Simulation summary

* LaCuSe2 (P21/c): r2SCAN density ρ 6.40 g cm⁻³, energy above the lowest-energy combination of other phases -17 meV atom⁻¹, cohesive energy E$_c$ 4.76 eV per atom [expt.: density 6.65 g/cm³ (monoclinic, X-ray)]
* hexagonal YAl$_3$C$_3$ (P6$_3$/mmc): r2SCAN density ρ 3.91 g cm⁻³, energy above the lowest-energy combination of other phases -80 meV atom⁻¹, cohesive energy E$_c$ 5.82 eV per atom
* CaAu12Pb3Bi2 (P3m1): r2SCAN density ρ 14.75 g cm⁻³, cohesive energy E$_c$ 3.29 eV per atom, DOS at E$_F$ 0.377 per eV per atom
* orthorhombic Hf$_2$Ge$_3$Sb (Cmcm): r2SCAN density ρ 10.05 g cm⁻³, energy above the lowest-energy combination of other phases -11 meV atom⁻¹, cohesive energy E$_c$ 5.00 eV per atom, DOS at E$_F$ 0.21 per eV per atom
* rhombohedral RbTh$_4$As$_5$ (R$\bar{3}$m): PBE density ρ 7.70 g cm⁻³, cohesive energy E$_c$ 5.28 eV per atom, DOS at E$_F$ 0.38 per eV per atom
* tetragonal BaAg$_2$ZrTe$_4$ (I$\bar{4}$2m): r2SCAN density ρ 5.71 g cm⁻³, energy above the lowest-energy combination of other phases 143 meV atom⁻¹, cohesive energy E$_c$ 3.66 eV per atom
* CaPtH₄ (C2/c): r2SCAN density ρ 6.20 g cm⁻³, energy above the lowest-energy combination of other phases -14 meV atom⁻¹, cohesive energy E$_c$ 3.43 eV per atom
* YMgNi4 (F-43m): r2SCAN density ρ 6.90 g cm⁻³, energy above the lowest-energy combination of other phases -41 meV atom⁻¹, cohesive energy E$_c$ 4.41 eV per atom, DOS at E$_F$ 0.60 per eV per atom
* rhombohedral CoAlO$_3$ (R$\bar{3}$): r2SCAN density ρ 5.22 g cm⁻³, energy above the lowest-energy combination of other phases 49 meV atom⁻¹, cohesive energy E$_c$ 5.64 eV per atom
* tetragonal ThMnGe$_3$ (I4mm): r2SCAN density ρ 8.69 g cm⁻³, energy above the lowest-energy combination of other phases 112 meV atom⁻¹, cohesive energy E$_c$ 4.55 eV per atom, DOS at E$_F$ 0.46 per eV per atom
* orthorhombic PbVO$_3$Cl (Pca2$_1$), NM calculation: r2SCAN+rVV10 density ρ 6.26 g cm⁻³, cohesive energy E$_c$ 5.08 eV per atom
* orthorhombic La$_2$SbO$_2$ (Cmce): r2SCAN density ρ 6.09 g cm⁻³, energy above the lowest-energy combination of other phases -69 meV atom⁻¹, cohesive energy E$_c$ 6.19 eV per atom